First-principles data

compound; space group; system; method; remark; result
argutite (germania); -; V_Ge, charge 0, spin 1, about Cs symmetry, nucleus: Ge with 6 O at 1.78 to 2.13 Å, 2.83 Å from the atom with the most spin; HSE06; "a lower, rearranged state exists; the state is in doubt; the ground state is unsure; the sign means little, as η is near 1"; "quadrupole coupling eQVzz/h of ⁷³Ge 20.1 MHz; field-gradient asymmetry η 0.97"
amorphous Si2N2O; -; one N2 molecule, at one cell's lowest site, centred 2.38 Å from the nearest atom of the undisturbed glass, closest contact N to O 2.51 Å; PBE0-D3(BJ) on r2SCAN+rVV10 geometries; "not checked against measurements; a learned potential made the glass; for the intact gas, which may also react with the glass"; solution energy (from the free gas, negative if bound) 0.74 eV
bare RuAl(110); -; "surface Ru atom (bonded to H, 6 Al and 4 Ru; level with the adsorbate-free surface's top heavy atom; one of 2 alike) beside reacted HBr (split into Br (on Al and Ru) and H (on Ru)), coverage 1.00 per nm²"; PBEsol ΔSCF on r2SCAN+rVV10 geometries; "its lab check passed, but had no case like this; other products may be lower"; core-level Ru 3d5/2 binding-energy shift (relative to the substrate's own line) -0.05 eV
dimerized Ge(100)-(2×1) with one terminal Ge-H bond per dimer atom; -; etch step (*Ge)2(*GeH)GeF + HF(g) → (*Ge)2GeF2 + *GeH2 (HF breaking the Ge-Ge dimer bond), computational cell spanning 1.28 nm² in the surface plane; HSE06-D3(BJ)//r2SCAN+rVV10 with a ωB97M-V cluster correction; r2SCAN+rVV10 missed its lab check on barriers; "activation barrier (from the adsorbed state) 1.55 eV; transition-state energy (relative to the separated reactants) 1.12 eV; reverse barrier 1.77 eV"
otherwise H-passivated Si(110) surface; -; "reaction AsH3(g) → AsH2* + H* (dissociative adsorption; AsH2 goes to the Si atom and H to the Ge atom) at two bonded surface atoms (bare Si and bare Ge), cell cross-section 1.25 nm² parallel to the surface"; r2SCAN+rVV10; not checked against measurements; "adsorption energy before reaction (negative if bound) -0.80 eV; reaction energy (from the separated reactants to the product) -2.13 eV"
InF3(01-12); -; reaction In* + 3 F* + CO(g) → In vacancy + InF3(CO)(g) at a top In atom (originally bonded to 6 F), simulation cell with a 1.17 nm² cross-section parallel to the surface; RPBE//r2SCAN+rVV10; not checked against measurements; overall reaction energy per atom removed 3.03 eV
zinc-blende GaAs; F-43m; B on Ga's site next to a vacancy of Ga, charge -3, Cs symmetry, local vibrational mode: the 3rd highest of 3; r2SCAN; -; "harmonic wavenumber 449 cm-1; harmonic wavenumber (64-site cell, one k-point) 440 cm-1; harmonic wavenumber (¹⁰B in place of ¹¹B at the defect's B) 470 cm-1"
substitutional Si on the Al site at the 180° domain wall lying in the (10-10) plane of wurtzite AlN; -; IDB*-type zigzag wall, -2% biaxial c-plane strain, defect charge +1, wall area per defect 92 Å², migration under a flat-wall constraint; r2SCAN+rVV10; not checked against measurements; barrier for the same area of wall without the defect 3.814 eV
H diffusion into the Co/Si-terminated CoSi(100) surface; -; 1.3 hydrogen atoms nm⁻², surface to subsurface (depth ≤ 2.15 Å), most stable site in each region; BEEF-vdW on rescaled rev-vdW-DF2 geometries; not checked against measurements; overall barrier (without zero-point energy) 1.04 eV
atomic H adsorbed on Al/Ni-terminated NiAl(110) precovered with 8.5 CH3 per nm²; -; 0.94 nm² of surface per periodic cell; r2SCAN+rVV10//rev-vdW-DF2; the same calculation in rev-vdW-DF2 missed its lab check on clean surfaces; "formation energy (against H2(g)) -0.28 eV; change in adsorption energy from the clean surface (positive if weaker) 0.17 eV"
Sc3PbB; Pm-3m; structure optimized with r2SCAN; HSE06; -; product ρλ of resistivity and mean free path (constant mean free path) 95.4 ×10⁻¹⁶ Ω m²
YNiP; P63/mmc; r2SCAN structure; r2SCAN + Boltzmann transport with a constant relaxation time; this method missed its lab check on Hall coefficients for a constant mean free path; "ordinary weak-field Hall coefficient at 295 K (negative if electron-like) (field along a) -1.36 ×10⁻¹⁰ m³/C; ordinary weak-field Hall coefficient at 295 K (negative if electron-like) (field along c) 8.56 ×10⁻¹⁰ m³/C; ordinary weak-field Hall coefficient at 295 K (negative if electron-like) (averaged over directions) 1.94 ×10⁻¹⁰ m³/C"
rhodium metal (Rh); Fm-3m; cleavage fracture on a (111) plane decorated with Li_Rh substitutional defects, 4.0 Li atoms/nm² (1 per 4 primitive surface cells), charge-neutral supercell, cleaved between atomic layers 2.19 Å apart; r2SCAN; -; traction (at a rigid opening of 2.2 Å) 5.11 GPa
otherwise hydrogen-terminated Si(111) surface; -; "band of the Si-P stretch of PH2 bonded to Si (mixed with the motion of the slab's own bonds; one mode per cell) at the reacting site after the step PH3(g) → PH2* + H* (at two neighbouring top atoms (bare Si and bare Si)), cell covering 1.2 square nanometres"; rev-vdW-DF2; the product may have lower forms; mean length of the stretching bonds 2.289 Å
gas-phase ion-pair formation e⁻ + IrCp(CO)(PMe3) → Ir(CO)(PMe3)⁺ + Cp⁻ + e⁻; -; -; ωB97M-V//ωB97X-D3(BJ); not checked against measurements; thermochemical threshold energy at 0 K 8.98 eV
gas-phase ion-pair formation e⁻ + SiH3(nBu) → SiH2(nBu)⁺ + H⁻ + e⁻; -; -; r2SCAN-D4//ωB97X-D3(BJ); not checked against measurements; thermochemical threshold energy at 0 K 9.80 eV